CaAl2Sb2O7 (10-11) (R32) by band alignment in G0W0 (on r²SCAN's bands) (remark: edges about 0.8 eV deeper on a face of like energy) → E_vac − E_VBM (G0W0, lowest-energy surface) 7.17 eV, G0W0 electron affinity of the most stable surface 1.73 eV
silver hexafluorotantalate (AgTaF6) (Fm-3m), (100) slab by band alignment in G0W0 (on r²SCAN's bands) → E_vac − E_VBM (G0W0, lowest-energy surface) 9.50 eV, G0W0 electron affinity of the most stable surface 1.97 eV
Ge2Cl3F (001) (P-1) by band alignment in G0W0 (on r²SCAN's bands) (remark: edges about 0.4 eV deeper on a face of like energy) → E_vac − E_VBM (G0W0, lowest-energy surface) 8.24 eV, G0W0 electron affinity of the most stable surface 2.76 eV
Mg2Al2Po5 (0001) (P-3m1) by band alignment in G0W0 (on r²SCAN's bands) → E_vac − E_VBM (G0W0, lowest-energy surface) 4.80 eV, EA (G0W0) 4.35 eV
BaSr2Br6 (10-11) (P-31m) by band alignment in G0W0 (on r²SCAN's bands) (remark: about 0.6 eV more on a face of like energy) → E_vac − E_VBM (G0W0, lowest-energy surface) 9.30 eV, G0W0 electron affinity of the most stable surface 2.03 eV
ZrSi2O6 (110) (C2/c) by band alignment in G0W0 (on r²SCAN's bands) (remark: about 1.4 eV more on a face of like energy) → E_vac − E_VBM (G0W0, lowest-energy surface) 9.22 eV, G0W0 electron affinity of the most stable surface 0.93 eV
MgGa2GeN4 (110) (I-42m) by band alignment in G0W0 (on r²SCAN's bands) (remark: from the mean of two faces 0.9 eV apart) → E_vac − E_VBM (G0W0, lowest-energy surface) 7.06 eV, EA (G0W0) 3.26 eV
Rb2LiGaF6 (01-12) (R-3m) by band alignment in G0W0 (on r²SCAN's bands) → E_vac − E_VBM (G0W0, lowest-energy surface) 10.21 eV, G0W0 electron affinity of the most stable surface -1.35 eV